Formula & Functional & Shortest distance across [Å] & Interface dipole [eV] \\
\hline
P-6m2 WC(11-20) on Cmc21 K2Se3(110) & r2SCAN+rVV10 & 2.46 & 0.45 \\
BaNbO3(100) on a Ga2Te5(121) substrate & r2SCAN+rVV10 & 3.41 & -2.18 \\